First-principles data

Task: estimate the r2SCAN meta-GGA result for trigonal Fe5Ge (space group #164).
Answer: volumetric mass density 8.14 g/cm^3, energy relative to competing phases 7 meV atom⁻¹, atomization energy per atom 4.59 eV atom⁻¹ and density of states at the Fermi level 0.59 per eV per atom

Q: What does r2SCAN+rVV10 give for rhombohedral In4SnSe8 (space group #160)?
A: The calculated energy band gap is 0.11 eV.

Q: What does r2SCAN meta-GGA give for ZrSb (space group Cmcm)?
A: The bulk modulus B_0 is 96 GPa.

Q: What does r2SCAN+rVV10 give for trigonal Ce2ZrO6 (space group #164)?
A: The net spin moment is 0.00 μB per atom.

Q: What does r2SCAN meta-GGA give for tetragonal ScCuCd2 (space group #139)?
A: The modulus of rigidity is 24 GPa and the Young's modulus (Y) is 64 GPa.

Task: estimate the r2SCAN meta-GGA result for orthorhombic FeAl6 (space group #63).
Answer: volumetric mass density 3.52 g/cm^3, energy relative to competing phases 6 meV atom⁻¹, atomization energy per atom 3.87 eV atom⁻¹ and density of states at the Fermi level 0.33 per eV per atom
Measurements on it find a density of 3.407 g/cm³ (X-ray).

Task: estimate the Ziman's formula (on r2SCAN's electron-phonon coupling, with PBEsol's spin-orbit correction) result for Hf3InC2 MAX phase.
Answer: temperature coefficient of the phonon-limited resistivity at 300 K (r2SCAN, with any spin-orbit correction) 0.397 % per K

Task: estimate the r2SCAN meta-GGA result for tetragonal AgGaS2.
Answer: largest principal value of the r2SCAN BTE lattice thermal conductivity tensor at 300 K 1.09 W/mK

Q: What does r2SCAN meta-GGA give for TiVB4 (space group P6/mmm)?
A: The minimum eigenvalue of the electron-phonon resistivity tensor ρ_e-ph at 300 K is 7.58 μΩ-cm.

Task: estimate the r2SCAN meta-GGA result for monoclinic Ho4PtCu3 (space group #6).
Answer: modulus of rigidity 31 GPa and Young's modulus (Y) 82 GPa

Task: estimate the Eliashberg theory (on r2SCAN's linear response, with PBEsol's spin-orbit correction) result for La5SnTe4 (space group I4/m).
Answer: electronic heat capacity coefficient calculated with r2SCAN, after any correction for spin-orbit interaction 16.17 mJ/(mol K²), anisotropic Eliashberg T_c (r2SCAN, with any spin-orbit correction) 0.0 K, dimensionless e-ph coupling constant 0.29, superconducting T_c within the isotropic approximation to Eliashberg theory 0.0 K, product λ⟨ω²⟩ of EPC constant and mean square phonon frequency in r2SCAN, with any SOC correction 42 meV² and Allen-Dynes logarithmic average frequency ω_ln (r2SCAN, any SOC correction included) 10.9 meV

Task: estimate the Meep, on r2SCAN with the gap of HSE06 result for triclinic V2SiO5 (space group #2).
Answer: wire-grid polarizer extinction ratio at 193 nm 14.6 dB and WGP transmittance at 193 nm 45 %